{"compound": "the aqueous cleavage of the Si-O bond of SiF3-OSi(OH)3 (a cluster model of SiO2) by water", "system": "4 further explicit waters, in pure water, associative path", "method": "ωB97M-V/SMD//B3LYP-D4", "remark": "this method missed its lab check; the change with temperature is unreliable", "Gibbs energy barrier at 80 °C (largest rise from the reactants or any minimum reached first) [kJ/mol]": 46.0, "log10 of the Eyring rate per bond in s⁻¹ (80 °C, in pure water)": 6.1, "Gibbs energy barrier at 160 °C (largest rise from the reactants or any minimum reached first) [kJ/mol]": 62.0, "log10 of the Eyring rate per bond in s⁻¹ (160 °C, in pure water)": 5.5}
{"compound": "amorphous Ga-Zn oxide (Ga:Zn = 5:1)", "system": "O atom (bonded to 2 Ga and 1 Zn; 3.32 Å from the defect) at interstitial H (charge +1; as a hydroxyl; nearest metals Ga at 2.3 Å, Ga at 2.4 Å, Ga at 2.5 Å, Ga at 2.6 Å and Ga at 3.4 Å)", "method": "HSE06 on r²SCAN geometries", "remark": "such values missed their lab check; a learned potential made the glass; includes a lasting rearrangement of the glass", "quadrupole coupling C_Q of ¹⁷O [MHz]": 5.44}
{"compound": "clean m-HfO2(001)", "system": "surface Hf atom (bonded to 6 O, and to N of the adsorbate; 1.1 Å below the adsorbate-free surface's top heavy atom) beside reacted SiMe3(NHSiMe3) (split into C3H10NSi (on Hf) and C3H9Si (on O)), coverage 0.95 per nm²", "method": "r²SCAN ΔSCF on r²SCAN+rVV10 geometries", "remark": "its lab check passed, but had no case like this; the surface is metastable, as it has a lower form; other products may be lower; less sure for a transition metal in a compound", "core-level Hf 4f7/2 binding-energy shift (relative to the substrate's own line) [eV]": -0.20, "initial-state part of the Hf 4f7/2 shift (relative to the substrate's own line) [eV]": -0.20, "final-state (screening) part of the Hf 4f7/2 shift (relative to the substrate's own line) [eV]": 0.00}
{"compound": "Pd2Si", "space_group": "P-62m", "system": "In migration by the vacancy mechanism, on Pd's site, paired with a vacancy of Pd", "method": "optB86b-vdW on r²SCAN geometries", "remark": "the same calculation in r2SCAN missed its lab check", "activation energy of diffusion at a fixed vacancy concentration [eV]": 1.05}
{"compound": "the reactant complex of the gas-phase ligand exchange TaI5 + SiH(CH3)3 → TaHI4 + SiI(CH3)3", "system": "singlet", "method": "r²SCAN-D4//ωB97X-D3(BJ)", "remark": "not checked against measurements", "enthalpy at 298 K relative to the separated reactants [kJ/mol]": -43.4}
{"compound": "amorphous In-Ga-Zn oxide (In:Ga:Zn = 1:2:1)", "system": "Ga atom (bonded to 4 O; 2.37 Å from the defect) at interstitial H (charge -1; as a hydroxyl; nearest metals Ga at 2.4 Å, Zn at 2.6 Å, In at 3.0 Å, Ga at 3.1 Å and Ga at 3.5 Å)", "method": "HSE06 on r²SCAN geometries", "remark": "such values missed their lab check; a learned potential made the glass; it may ionize in a larger cell; metals trap two of the electrons, and in HSE06 such forms are almost never as stable as charge +1", "quadrupole coupling C_Q of ⁷¹Ga [MHz]": -13.9}
{"compound": "alpha-germanium", "system": "P substitutional complexed with a P substitutional, at the measured lattice, charge 0, D3d symmetry, atom: one of the defect's two P, with 3 Ge and 1 P as neighbours", "method": "DFT-r2SCAN", "remark": "a nearby empty level may soften the modes too much; the cell may be too small; may depend on the cell's size and k-points", "on-site force constant (stiffest axis, with all other atoms held) [eV/Å²]": 11.5, "on-site force constant (middle axis, with all other atoms held) [eV/Å²]": 11.5, "on-site force constant (softest axis, with all other atoms held) [eV/Å²]": 2.76}
{"compound": "reaction Al(C2H5)3Cl* + ZrCpCl2* → Zr(C2H5)CpCl2* + Al(C2H5)2Cl* on Al-terminated D023-ZrAl3(110)", "method": "r²SCAN+rVV10//rev-vdW-DF2", "remark": "this method puts whole depositions too far uphill; a bond is so stretched that an adsorbate may be little more than its pieces", "reaction energy (each species adsorbed separately) [eV]": -0.19}
{"compound": "Mg at the Σ11 (113) symmetric tilt boundary about [1-10] in fcc Rh", "system": "1.19 solute atoms per nm²", "method": "DFT-r2SCAN", "remark": "this method missed its lab check", "segregation energy from its most stable site in bulk Rh (negative if bound) (most stable site) [eV]": -0.20}
{"compound": "a-InGaZnO (In:Ga:Zn = 1:4:1)", "system": "In atom (with a share of the trapped electrons; neighbours O at 2.12, 2.20, 2.34 and 2.50 Å; nearest metal Ga at 2.67 Å; 1.83 Å from the defect) at an O vacancy holding one H (charge -1; as H on metal; the missing O was bonded to 1 In, 1 Ga and 1 Zn; nearest metals Ga at 1.5 Å, In at 1.8 Å, Zn at 2.3 Å, In at 3.4 Å and Ga at 3.6 Å)", "method": "r²SCAN ΔSCF", "remark": "not checked against measurements; a learned potential made the glass; metals trap two of the electrons, and in HSE06 such forms are almost never as stable as charge +1; without the cell's charged background, about 0.2 eV higher per unit of positive charge", "core-level In 3d binding-energy shift (relative to its element's mean in the defect-free film) [eV]": -0.42}
{"compound": "bare α-Al2O3(0001)", "system": "surface O atom (bonded to 2 Al, and to Si of the adsorbate; 0.3 Å above the adsorbate-free surface's top heavy atom) beside intact adsorbed SiH2(NMe2)2, coverage 0.73 per nm²", "method": "PBEsol ΔSCF on r²SCAN+rVV10 geometries", "remark": "its lab check passed, but had no case like this; partly dissociated, with a bond stretched by over 18%; a bond of the surface opens", "core-level O 1s binding energy (from the vacuum level of the adsorbate-free surface, calibrated to one measured line) [eV]": 536.83, "core-level O 1s binding-energy shift (relative to the substrate's own line) [eV]": 1.36}
{"compound": "F-terminated α-quartz SiO2(0001) (9.7 F/nm²)", "system": "etch step (*O)SiF3 + H2O(g) → *OH + SiF3(OH)(g) (H2O breaking the last Si-O back bond; once the site has reacted with 1 HF), 1.44 nm² cell", "method": "HSE06-D3(BJ)//r²SCAN+rVV10", "remark": "r2SCAN+rVV10 missed its lab check on barriers", "activation barrier (from the adsorbed state) [eV]": 1.17, "transition-state energy (relative to the separated reactants) [eV]": 0.89, "reverse barrier (from the adsorbed products) [eV]": 1.19}
{"compound": "bare W(110)", "system": "C atom (bonded to 3 H and C; C-C 1.52 Å) of intact adsorbed AlEt3, coverage 0.88 per nm²", "method": "r²SCAN ΔSCF on r²SCAN+rVV10 geometries", "remark": "not checked against measurements; at best metastable, as a reacted form is lower", "core-level C 1s binding-energy shift (relative to C bonded to 3 H and C in gaseous AlEt3, after adding the adsorbate-free surface's work function) [eV]": -0.79, "initial-state part of the C 1s shift (relative to C bonded to 3 H and C in gaseous AlEt3, after adding the adsorbate-free surface's work function) [eV]": 1.88, "final-state (screening) part of the C 1s shift (relative to C bonded to 3 H and C in gaseous AlEt3, after adding the adsorbate-free surface's work function) [eV]": -2.67}
{"compound": "gas-phase ion-pair formation e⁻ + LaCl2(OiPr) → LaCl2⁺ + OiPr⁻ + e⁻", "method": "CCSD(T)//ωB97X-D3(BJ)", "remark": "not checked against measurements", "thermochemical threshold energy at 0 K [eV]": 9.29}
{"compound": "hydroxylated hexagonal La2O3(0001) surface at a coverage of 10.0 OH nm⁻²", "system": "surface O atom (bonded to 3 La, and to Zr of the adsorbate; 0.4 Å below the adsorbate-free surface's top heavy atom) beside the adsorbed product of the step O-Zr(C5H5)(NMe2)2* + H2O → O-Zr(C5H5)(NMe2)(OH)* + HNMe2 (earlier: ZrCp(NMe2)3 binds at O-H and loses NMe2 as HNMe2), coverage 0.83 per nm²", "method": "HSE06 ΔSCF on r²SCAN+rVV10 geometries", "remark": "its lab check passed, but had no case like this; one of several forms of this termination; the surface is metastable, as it has a lower form; the product may have lower forms; a little less sure, as it converged slowly", "core-level O 1s binding energy (from the vacuum level of the adsorbate-free surface, calibrated to one measured line) [eV]": 532.21}
{"compound": "diamond cubic silicon", "system": "interstitial O complexed with an Au substitutional, net spin 0 μB at charge +1 and 1 μB at charge 0", "method": "DFT-HSE06", "remark": "such barriers missed their lab check, and real ones can be far lower", "Marcus capture barrier (electron capture at charge +1) [eV]": 1.42, "classical capture barrier from the configuration-coordinate curves (hole capture at charge 0) [eV]": 0.11, "Marcus capture barrier (hole capture at charge 0) [eV]": 0.08}